First-principles data

monoclinic In5GaP6 (100) (C2, monoclinic), 6.2 Å film / r2SCAN+D3(BJ) / calculated minimum direct band gap 1.004 eV
rhombohedral Na2ZrTeO6 (11-20) (R-3, rhombohedral), 11.1 Å film / HSE06 / calculated minimum direct band gap 4.076 eV